crystal  case  theory  remark  lower limit of log10 of the uptake rate on Ru(0001) over that on InGaZnO4 (150 °C)  lower limit of log10 of the uptake rate on Ru(0001) over that on InGaZnO4 (250 °C)  lower limit of log10 of the uptake rate on Ru(0001) over that on InGaZnO4 (350 °C)  upper limit of log10 of the uptake rate on Ru(0001) over that on InGaZnO4 (150 °C)  upper limit of log10 of the uptake rate on Ru(0001) over that on InGaZnO4 (250 °C)  upper limit of log10 of the uptake rate on Ru(0001) over that on InGaZnO4 (350 °C)
bare Ru(0001) versus amorphous InGaZnO4 with 6.9 OH per nm²  initial uptake of (1-ethyl-1,4-cyclohexadiene)(ethylbenzene)ruthenium with no inhibitor, precursor at 10 Pa  transition-state theory on r2SCAN+rVV10 (no better than guessing on published processes)  this method missed its lab check on sticking probabilities; first steps on ideal surfaces, not a film's selectivity; one patch of a glass that a learned potential made; the limits are for a further step that takes 1 s or no time; the slab has a lower form; this approach missed its lab check on selectivity; uptake on InGaZnO4 may be too low; uptake on Ru(0001) may be too high  6.2  6.2  6.3  8.9  9.6  8.9